{"formula": "otherwise passivated Si(001)-(2×1):Cl surface", "case": "reaction SiH2Br2(g) → SiH2Br* + Br* (dissociative adsorption) at the two atoms of one dimer (bare Si and bare Si), 2.36 nm² cell", "xc": "HSE06-D3(BJ)//r²SCAN+rVV10 with a ωB97M-V cluster correction", "remark": "r2SCAN+rVV10 missed its lab check on barriers", "activation barrier (from the adsorbed state) [eV]": 0.19, "transition-state energy (relative to the separated reactants) [eV]": -0.73, "reverse barrier [eV]": 1.78}
{"formula": "α-cristobalite SiO2(101) with 4.9 single silanols per nm²", "case": "etch step (*NH)(*O)2SiF + HF(g) → (*O)2SiF2···*NH2 (HF adding across the Si-N back bond; NH in place of one of the site's O neighbours), 1.63 nm² cell", "xc": "RPBE//r²SCAN+rVV10", "remark": "r2SCAN+rVV10 missed its lab check on barriers", "activation barrier (from the adsorbed state) [eV]": 1.07, "transition-state energy (relative to the separated reactants) [eV]": 0.81, "reverse barrier [eV]": 0.68}